B4NiTb [I4/mmm]; r2SCAN; N(E_F) 0.28 per eV per atom
Ru4Y5Zn [P4/mmm]; r2SCAN; modulus of rigidity (G) 43.2 GPa; Young's modulus 113 GPa; Poisson's ratio ν 0.31; calculated density 7.52 g/cm^3; bulk modulus B 98.8 GPa; universal elastic anisotropy (A_U) 0.23
AgCu4U [F-43m]; r2SCAN; magnetic moment per atom 0.00 μB per atom
Br6KNiRu [P312]; HSE06; highest Ni on-site moment magnitude within atom-centered spheres 1.65 μB; highest Ru on-site moment magnitude within atom-centered spheres 0.78 μB
Zr8Pd3Cu [P4/mmm]; r2SCAN; ⟨q_Bader⟩(Pd) -1.53 e; ⟨q_Bader⟩(Cu) -1.22 e
Mo2N5Sr2 [Pmm2]; r2SCAN; Mo-site V_zz -12.9 ×10²¹ V/m²; asymmetry parameter of the electric field gradient at Mo 0.72; unsigned quadrupole coupling constant (QCC) of Mo 6.84 MHz; highest Mo NQR frequency 1.89 MHz
Ge7Si25 [P1]; r2SCAN; elastic stiffness C45 0.0 GPa; elastic stiffness C46 0.0 GPa; elastic stiffness C56 0.0 GPa
CuGaSrZn [R3m]; r2SCAN; ε_1 at 633 nm -4.6; imaginary part of the dielectric function at 633 nm 7.2
AgAu4Mg [C2/m]; r2SCAN; enthalpy of formation -0.26 eV per atom
CaEu2O6U [P21/c]; HSE06; calculated E_gap 0.11 eV
Pt2Sc4Zn3 [P-3m1]; r2SCAN; reflectance (λ = 450 nm) 39 %; reflectance (λ = 550 nm) 51 %; reflectance (λ = 633 nm) 64 %; reflectance (λ = 650 nm) 65 %
CaRuIn4 [Cmcm]; r2SCAN; ω_p 4.08 eV; v_F,rms 4.81 ×10⁵ m/s; ρλ 15.2 ×10⁻¹⁶ Ω m²; min. plasma freq. 3.40 eV; maximum plasma frequency 4.87 eV; ρ_0λ along the best axis 10.8 ×10⁻¹⁶ Ω m²
O6ScY3 [Ia-3]; r2SCAN; bulk elastic modulus 153 GPa
Co4Ge4La [I4/m]; r2SCAN; fractional change in magnetic moment per fractional change in volume 1.53; bulk modulus B 114 GPa
GeSi [Pmma]; r2SCAN; m_e* 0.37 m0
Al2O6Se [Pnnm]; HSE06; calculated E_gap 4.82 eV
CPdTi2 [P63/mmc]; r2SCAN; shortest Ti–C distance 2.11 Å; shortest Ti–Pd distance 2.74 Å
MnNbO6V [Pca21]; r²SCAN+U; atomic volume 11.0 Å³ per atom
BFe2Ga2Y [P4/mmm]; r2SCAN; largest on-site spin moment (sphere-integrated) 2.03 μB; energy of the most stable non-altermagnetic spin configuration with respect to the most stable altermagnetic one -102 meV per magnetic atom
AuSb2Tl5 [R-3m]; HSE06; calculated E_gap 0.00 eV
Fe2ScZr [P4/mmm]; r2SCAN; interband ε_2 averaged over 800–2500 nm 24
O4Rb5Sm [Pmmn]; r²SCAN+rVV10 shifted to the HSE06 gap; index of refraction along a at a wavelength of 589 nm 1.76; b-axis refractive index at 589 nm 1.76; RI at 589 nm (along c) 1.73
F2Gd2OSe [P63/m]; r2SCAN; average Bader volume of Gd 14.8 Å³; average Bader volume of O 12.3 Å³; average Bader volume of Se 30.3 Å³; average Bader volume of F 12.9 Å³
InIr2La8 [C2/m]; r2SCAN; enthalpy of formation -0.44 eV per atom
As3Sc10Si3 [P-62m]; r2SCAN; bare Drude plasma energy 2.29 eV; minimum unscreened plasma energy over polarizations 2.17 eV; energy of the lowest plasmon mode 16.24 eV; solar energy absorption of an opaque layer 53 %; visible light transmission (VLT) through a 10 nm film 31 %; spectral width of the hyperbolic regime 0.00 eV
Ba4NpS6 [R-3c]; r²SCAN+rVV10; magnetisation μ_0M 0.11 T
Br3Cl4HRb8 [R-3m]; r²SCAN+rVV10; unsigned quadrupole coupling constant (QCC) of Br 6.45 MHz; highest Br NQR frequency 3.23 MHz
Ag4Sb2Sr [R-3m]; r2SCAN; (ρλ)_max (worst transport axis) 70.8 ×10⁻¹⁶ Ω m²
Br6HgNa2Sr [R3]; r²SCAN+rVV10 shifted to the HSE06 gap; lowest photon energy with direct absorption coefficient α_dir ≥ 1 μm⁻¹ 3.63 eV; calculated optical absorption onset relative to E_g 0.15 eV; lowest photon energy with direct absorption coefficient α_dir ≥ 10 μm⁻¹ 3.86 eV; direct absorption coefficient at 589 nm 0.00 per μm; ideal solar cell efficiency η (thickness L = 0.5 μm, direct absorption) 0.8 %
KPuGeSe4 [P21]; r²SCAN+rVV10; Pu-site μ_spin magnitude (incl. SOC) 4.68 μB; net spin magnetisation including spin-orbit coupling 4.85 μB per formula unit
Sc2Co5P3 [Cmc21]; r2SCAN; ω_p 1.71 eV; v_F,rms 1.78 ×10⁵ m/s; ρλ 32.0 ×10⁻¹⁶ Ω m²; min. plasma freq. 0.77 eV; maximum plasma frequency 2.34 eV; ρ_0λ along the best axis 18.1 ×10⁻¹⁶ Ω m²
tribarium diantimonide [P-3m1]; r²SCAN+rVV10; shortest Ba–Sb distance 3.46 Å